## amorphous InGaZnO4, O atom (bonded to 1 In, 1 Ga and 1 Zn; 3.21 Å from the defect) at interstitial H (charge -1; as a hydroxyl; nearest metals Zn at 2.4 Å, Ga at 2.4 Å, Zn at 2.5 Å, In at 2.7 Å and In at 2.8 Å)
r2SCAN results
remark: such values missed their lab check; a learned potential made the glass; metals trap two of the electrons, and in HSE06 such forms are almost never as stable as charge +1
C_Q(¹⁷O): 3.34 MHz
electric-field-gradient (EFG) asymmetry η: 0.76